Computed values

With ωB97X-D3(BJ), we obtain for the transition state of the gas-phase protolysis NbCl5 + CH3C(O)OH → Nb(CH3C(O)O)Cl4 + HCl (singlet path) a H-Cl distance (forming bond) of 1.29 Å and a H-Cl Mayer bond order (forming bond) of 0.94. Calculations on an O atom (neighbours Ga at 1.84 Å (which has 4 O), Zn at 1.94 Å (4 O), Zn at 2.08 Å (5 O), Zn at 2.32 Å (5 O)) in amorphous Ga-Zn oxide (Ga:Zn = 1:5) (defect-free, quenched sample 3, 1 eV broadening, energy scale calibrated to ZnO's measured peak) with LAK with a full core hole on r²SCAN geometries (remark: not checked against measurements; a learned potential made the glass) yield a peak cross-section of the O K-edge absorption (1st of 2 peaks) of 0.96 Mb and a peak cross-section of the O K-edge absorption (2nd of 2 peaks) of 0.85 Mb.